First-principles data

With rev-vdW-DF2, we obtain for W2Se3Te (P3m1) (P3m1 order with 15% unlike pairs) an energy measured from that of the P3m1 ordering with an unlike-pair fraction of 6% of -0.075 meV/atom.
With HSE, we obtain for Mo2Se3Te (P-6m2) (P3m1 order with 15% unlike pairs) (remark: doubtful: it includes the strain energy of another functional's geometry) an energy measured from that of the P3m1 ordering with an unlike-pair fraction of 6% of 1.239 meV/atom.
Calculations on WMoN2 (P63/mmc) with PET-OMat-S (machine-learned potential) yield an energy measured from that of the P3m1 ordering with an unlike-pair fraction of 6% of -48.33 meV/atom.